Simulation summary

Ra2CoNi4Si4 (C2/m, #12) / r2SCAN / heat of formation: -0.44 eV atom⁻¹
P4O7Se (P-1, #2) / HSE06+D3 / heat of formation: -1.61 eV atom⁻¹
KV4O8 (I4/m) / r2SCAN / heat of formation: -2.62 eV atom⁻¹
LiSiB (P63mc) / r2SCAN / heat of formation: -0.11 eV atom⁻¹
K2NaMnF6 (I4/mmm, #139) / r2SCAN+U / heat of formation: -3.02 eV atom⁻¹
Sr2(NO3)(OH)3 (P-62m, #189) / r2SCAN+rVV10 / heat of formation: -1.75 eV atom⁻¹
HgCd3Se4 (P-43m, #215) / r2SCAN+rVV10 / heat of formation: -0.60 eV atom⁻¹
Rb2CoPd2S4 (Fmmm, #69) / HSE06 / heat of formation: -0.88 eV atom⁻¹
Mn6AlGe (C2/m) / r2SCAN / heat of formation: -0.16 eV atom⁻¹
Y2CrSbO7 (Imma, #74) / HSE06 / heat of formation: -2.76 eV atom⁻¹
Sr2Nb2O7 (Cmcm, #63) / r2SCAN / heat of formation: -3.21 eV atom⁻¹
Te17Se12 (P1) / r2SCAN+rVV10 / heat of formation: 0.10 eV atom⁻¹
CsNa2F3 (Immm) / r2SCAN / heat of formation: -2.89 eV atom⁻¹
SiP (P63/mmc, #194) / r2SCAN / heat of formation: -0.18 eV atom⁻¹ [lab value: SiP (Cmc21): formation enthalpy = -15 kcal/mol]
Y3C2 (P-3m1) / r2SCAN / heat of formation: -0.42 eV atom⁻¹
B2 YSb / r2SCAN / heat of formation: -0.95 eV atom⁻¹ [lab value: YSb (NaCl type, Fm-3m): formation enthalpy = -50 kcal/mol]
rosiaite-type MnSb2O6 / HSE06 / heat of formation: -1.54 eV atom⁻¹
alpha-cristobalite SiO2 / r2SCAN / heat of formation: -3.02 eV atom⁻¹ [lab value: formation enthalpy = -216.9 kcal/mol, or -3.135 eV/atom (α-cristobalite, 298 K)]
BaSrYWO6 (P-1, #2) / r2SCAN / heat of formation: -3.10 eV atom⁻¹
BaYSi4N7 (P63mc, #186) / r2SCAN+rVV10 / heat of formation: -1.55 eV atom⁻¹
Ti2VO4 (Fdd2) / HSEsol / heat of formation: -2.95 eV atom⁻¹
Hf3Se (Cmcm, #63) / r2SCAN / heat of formation: -0.64 eV atom⁻¹
GaVO4 (P-1, #2) / r2SCAN / heat of formation: -2.29 eV atom⁻¹
A15 V3Ge / r2SCAN / heat of formation: -0.38 eV atom⁻¹ [lab value: formation enthalpy = -141.2 kJ/mol (cubic, 298 K)]